Computed values

Crystal; Space group; System; Method; Remark; Result
ordered Hf0.5Zr0.5O2; Pc, monoclinic; magnesium–tungsten complex (MgHf–WHf), polar orthorhombic phase, Hf and Zr in alternate (001) planes, charge -2, spin 1, about C1 symmetry, nucleus: Mg with 6 O at 2.07 to 2.30 Å, part of the defect, 3.57 Å from the atom with the most spin; r2SCAN on HSE06 geometries; -; Voronoi atomic spin population ρ 0.003 electrons
reaction NiCp(NO)(g) + 12/5 SiH2Cl2(g) → NiSi(s) + 4/5 CpH(g) + 7/5 SiCl2(g) + CO(g) + 2 HCl(g) + NH3(g); -; -; ωB97M-V with measured sublimation enthalpies and rev-vdW-DF2's formation energy of the solid; this method missed its lab check; reaction enthalpy at 298 K -0.99 eV
a-InGaZnO (In:Ga:Zn = 1:4:1); -; Ga atom (bonded to 4 O at 1.82 to 1.86 Å) (the lower in coupling of 2 such), defect-free, melt-quenched sample 7; LAK on r2SCAN geometries; "such values missed their lab check; a learned potential made the glass"; ⁷¹Ga quadrupolar coupling constant C_Q 4.4 MHz
a Si vacancy near the interface of SiO2 on 4H-SiC(11-20); -; 6.8 Å into the 4H-SiC from interface 1, at a site bonded to 4 C; DFT-HSE06; "one site in one model; this method missed its lab check"; "effective correlation energy U (negative for negative-U behavior), charge state -2 0.36 eV; effective correlation energy U (negative for negative-U behavior), charge state -3 0.47 eV"
ferroelectric o-phase (Pca21) ZrO2 (001) layer between two grounded W (110) contacts; -; 8 cation planes thick, bcc W strained to fit the film, abrupt single-domain model, polarization counted from cubic fluorite, with 1/2 O added and 1/2 H added for each outermost cation at its top interface, polarized toward the top interface; RPBE on r2SCAN+rVV10 geometries; "not checked against measurements; includes any change in the interface's reconstruction"; energy of OH addition to the stoichiometric interface with respect to O2 and H2 at 0 K, uncorrected -3.35 eV per OH added
SiHCl3* → SiHCl2* + Cl* on the Si-terminated tetragonal WSi2(112) surface with 4.8 CH3/nm² preadsorbed; -; surface cell area 1.24 nm²; optB88-vdW//rev-vdW-DF2; "the same calculation in rev-vdW-DF2 missed its lab check on clean surfaces' barriers; the surface itself rearranges; the layer rearranges into a higher form than its reference, and a lower one may exist; the barrier may be too high, as the path starts above the reactants' lowest state"; E_a,rev (from separately adsorbed products) 1.36 eV
hexagonal GaN; -; calcium–lithium complex (Ca_Ga–Li_i), charge +1, spin 1/2, about Cs symmetry, nucleus: Ga with 4 N at 1.92 to 1.96 Å, 1.96 Å from the atom with the most spin, mean of 2 alike; PBEsol on HSE06 geometries; -; "⁶⁹Ga quadrupolar coupling constant C_Q 17.3 MHz; Voronoi atomic spin population ρ -0.003 electrons"
Ba- and Nb-codoped o-HfO2 (Pca2₁), Ba at 3.12% and Nb at 6.25% of the cation sublattice; -; zero external stress, single Hf29Nb2BaO64 SQS cell, concerted ferroelectric switching via tetragonal geometry; DFT (LDA); not checked against measurements; "polarization reversal barrier 62.8 meV per formula unit; end-point energy difference of the switching path (final minus initial) at fixed dopant arrangement -7.1 meV per formula unit; P_s along c (ΔP/2) 57.0 μC/cm2"
amorphous Ga-Zn-O with Ga:Zn = 1:5; -; Zn atom (bonded to 4 O at 1.87 to 2.14 Å), defect-free, melt-quenched sample 6; r2SCAN with semicore states; "such values missed their lab check; a learned potential made the glass"; C_Q(⁶⁷Zn) 35.0 MHz
Ni in place of one N atom 2.1 Å below the TiN(100) surface; -; -; RPBE on rescaled rev-vdW-DF2 geometries; the same calculation in rev-vdW-DF2 missed its lab check on pure metals; "substitution energy (Ni taken from ferromagnetic solid Ni, N returned to gaseous NH3 minus 3/2 H2) 3.97 eV; E_seg (vs. equivalent site 4.3 Å deep, negative when this site is preferred) 0.07 eV"
Sc- and P-codoped o-Hf0.5Zr0.5O2 (Pca2₁), Sc at 9.38% and P at 9.38% of the cation sublattice; -; no applied stress, one quasirandom Hf13Zr13Sc3P3O64 supercell, single-domain homogeneous reversal, Pbcm-mediated, O crossing from one side of the cation planes to the other; DFT-PBEsol; not checked against measurements; "polarization reversal barrier 147.3 meV per formula unit; end-point energy difference of the switching path (final minus initial) at fixed dopant arrangement -1.2 meV per formula unit; P_s along c (ΔP/2) 83.7 μC/cm2"
(2×1)-reconstructed Ge(100) surface with one OH/H pair on every dimer and all OH on the same side of the row; -; etch step (*Ge)2(*GeH)Ge(OH) + HF(g) → (*Ge)2GeF(OH) + *GeH2 (HF breaking the Ge-Ge dimer bond), Ge with initial-state bonds to O at 1.80 Å and to Ge at 2.44, 2.45 and 2.51 Å, 2.51 Å bond cleaving, in a 1.28 nm² cell; HSE06-D3(BJ)//r2SCAN+rVV10 with a ωB97M-V cluster correction; not checked against measurements; "E_ads = E(surface + reactant) − E(surface) − E(reactant) -0.72 eV; reaction energy from separated reactants to product -0.59 eV"
bare Rh(111); -; ordered monolayer of the phosphonic acid C10H6F17O3P (R-PO(OH)2 → RPO3* + H2, R = 1H,1H,2H,2H-perfluorodecyl), 3.22 molecules per nm², 2 per cell; rev-vdW-DF2; "this kind of calculation missed its lab check; such tilts were far too large"; mean tilt angle θ of the tails relative to the surface normal 34 deg
Si2CN4; Aea2, orthorhombic; iron incorporated on the carbon sublattice (FeC); DFT-HSE06; -; "distance between Fe and its nearest neighbor N in the -3 charge state 1.78 Å; off-center displacement of Fe (charge state -3) 1.23 Å"
S on Si's site with added H near the interface of pseudomorphic Si0.75Ge0.25 on Si(001); -; 3.3 Å deep in Si0.75Ge0.25, measured from interface 1; DFT-HSE06; "one site in one model; this method missed its lab check"; isotropic 29Si hyperfine parameter at the most spin-polarized atom in charge state 0 -28.0 MHz
restructured clean β-Si3N4(0001) after a surface uptake of 6.0 HF nm⁻²; -; reaction HF(g) → HF(surface, split or whole), 1.50 nm² surface cell; rev-vdW-DF2//r2SCAN+rVV10; "not checked against measurements; a rebuilt layer, which a real surface needn't reach; its edge-sharing tetrahedra may be unusually reactive"; "cumulative average reaction energy up to this coverage, starting from zero -3.82 eV; avg. reaction energy, initial coverage 4.7 nm⁻², final coverage as stated -4.06 eV"
monoclinic HfO2; P21/c, monoclinic; sulfur–hydrogen complex (S_O–H_i), oxygen site having 3 hafnium neighbours, mean distance 2.08 Å, excess of spin-up over spin-down worth 0 μB at charge +3 and 1 μB at charge +2; DFT-r2SCAN; "it has rearranged away from the named sites; one charge is never the lowest (negative U); this method missed its lab check"; "charge-state transition level (3+/2+) referenced to the VBM 1.39 eV; charge-state transition level (3+/2+) under the CBM 3.20 eV"
(111)-oriented aluminum with a clean surface; -; etch step CH3F(g) → CH3 (on 1 Al) + F (on 1 Al) (CH3F breaking its C-F bond), 1.10 nm² surface cell; r2SCAN+rVV10; -; "ΔZPE of activation from the adsorbed state -0.10 eV; zero-point correction to the apparent activation barrier, measured from the separated reactants -0.07 eV; zero-point vibrational energy correction to the adsorption energy before reaction 0.03 eV; difference in zero-point vibrational energy between the product and the separated reactants -0.06 eV"
displacement of 3 H2O from [Cu(H2O)6]²⁺(aq) by C9H6NO⁻(aq) to form [Cu(C9H6NO)(H2O)3]⁺(aq); -; ligand, in any protonation state: 8-hydroxyquinolinate; PBE0-D3(BJ)/SMD//B3LYP-D4 with 12 explicit outer waters; "the same calculation in ωB97M-V/SMD missed its lab check; the method's mean absolute error on like measurements is 3.3 log units"; base-10 logarithm of the binding constant K at 25 °C 15.7
Ru2Al3; I4/mmm; free-standing 0.92 nm diameter [100] nanowire, 15 atoms per repeat, as Al9Ru6; PBEsol on rescaled r2SCAN geometries; this method missed its lab check on elements' work functions; work function 4.27 eV
α-SnO; P4/nmm, tetragonal; fluorine–hydrogen complex (F_O–H_i), charge 0, C2 symmetry, nearly C2v; HSE06 at r2SCAN's lattice; -; "average distance between the defect H atom and 2 neighboring Sn atoms 1.935 Å; average distance between the defect F atom and 2 neighboring Sn atoms 2.146 Å"
reaction Ti(CH3CH(CH3)O)3(CH3C(CH3)O)* → Ti(CH3CH(CH3)O)3* + CH3C(CH3)O* on Si/Ti-terminated Ti5Si3(0001); -; -; rev-vdW-DF2; "this method missed its lab check; the program warned about an electronic state"; energy barrier for the surface reaction from the adsorbed initial state 0.25 eV
interstitial O near the interface of HfO2 on GaN(0001); -; 0.5 Å into the GaN from interface 1, the Ga face, (0001), of GaN against HfO2, bonded to 4 Ga at charge +1, bonded to 1 Ga + 1 Hf + 1 N at charge 0, Fermi level at the VBM of GaN, against O2 molecules; HISS; "one site in one model; not checked against measurements"; formation energy of the defect with charge q = 0 0.45 eV
Mo at the coincidence interface of Cu(111) with N-terminated TiN(111); -; one solute atom per 0.66 nm², matched at 4:3 surface cells, rotated by 30°, TiN strained by -2.4% and -2.4%; DFT-PBEsol; "not checked against measurements; an idealized interface, with no sites tried inside the TiN; the two sides sheared, so it depends on the coverage"; solute binding energy at the most stable site relative to a substitutional site in bulk Cu, negative if bound -1.89 eV
cubic In2O3; -; nitrogen–vacancy complex (NO–VIn), indium site having 6 oxygen neighbours, mean distance 2.19 Å, excess of spin-up over spin-down worth 0 μB at charge +2 and 1 μB at charge +1; DFT-r2SCAN; "it has rearranged away from the named sites; one charge is never the lowest (negative U); the host also self-traps holes; such barriers missed their lab check, and real ones can be far lower"; classical hole capture barrier at charge +1 from the configuration coordinate diagram 0.01 eV
aqueous cleavage of the Si-N bond of the silicon oxynitride cluster model Si(OSiH3)2(NH2)-NHSiH3 by HF with H3PO4; -; 3 extra explicit H2O, [preassociated etchant] = 1 M, associative mechanism; PBE0-D3(BJ)/SMD//B3LYP-D4; "this method missed its lab check; in ωB97M-V/SMD it lies below a neighboring minimum, so is no barrier from that side"; ΔG_rel(TS6) vs. separated reactants, H transfer, 25 °C -38.9 kJ mol⁻¹
aqueous cleavage of the Si-O bond of Si(CH3)2-O in the ring Si(CH3)2O(SiH2O)3 (a cluster model of a low-k organosilicate) by acid hydrolysis with H3O⁺; -; 3 additional explicit water molecules, 1 M etchant, associative mechanism; ωB97M-V/C-PCM//B3LYP-D4; "this method missed its lab check; probably too high, as the hydronium must stay beside the bond"; "Gibbs free energy barrier at 25 °C (largest rise from the reactants or any preceding minimum) 102.6 kJ mol⁻¹; log10 of the reaction rate per bond in 1/s from the Eyring equation at 25 °C with 1 M etchant -5.2"
Re; P63/mmc; Sc migration by the vacancy mechanism, on Re's site, paired with a vacancy of Re; DFT-r2SCAN; -; "Bader atomic charge of scandium in the transition-state configuration 1.48 e; Sc magnetic moment at the saddle point 0 Bohr magnetons; transition-state relaxation volume 1.7 Å³; minimum Sc-Re distance at the transition state 2.71 Å"
2H-MoS2; P63/mmc; N on S's site next to P on S's site, 2H polytype, at the measured lattice, charge 0, C3v symmetry, local vibrational mode: the 2nd highest of 2; DFT-r2SCAN; the structure may be metastable in r2SCAN; "fractional contribution of the defect's nitrogen atom to the kinetic energy of the mode 0.70; fractional contribution of the defect's phosphorus atom to the kinetic energy of the mode 0.08; squared amplitude of the normalized mass-weighted eigenvector on a Mo atom 2.00 Å from the defect N, largest of 3 such values 0.05; fraction of the mode's kinetic energy on a Mo atom 2.00 Å from the defect's N atom (2nd largest fraction among 3 such atoms) 0.05; fraction of the mode's kinetic energy on a Mo atom 2.00 Å from the defect's N atom (3rd largest fraction among 3 such atoms) 0.05; angle between the c axis and the displacement of the defect N atom 1 deg"
gaseous S(OtBu)2; -; name: bis(tert-butoxo)sulfur; ωB97M-V//ωB97X-D3(BJ); -; energy change on structural relaxation of the cation after vertical ionization -0.59 eV
vacant O site with H and F introduced, near the interface of amorphous SiO2 on amorphous InGaZnO4; -; depth in a-InGaZnO4 = 1.2 Å, relative to interface 2; DFT-r2SCAN; "one site in one model; shallow levels aren't counted"; only stable charge state within the gap of amorphous InGaZnO4 2 e
reaction Al(C2H5)2(Cp)* → Al(C2H5)2* + (Cp)* on Al/Cu-terminated θ-CuAl2(101); -; -; rev-vdW-DF2; this method puts whole depositions too far uphill; Δ_rE for separately adsorbed species -0.10 eV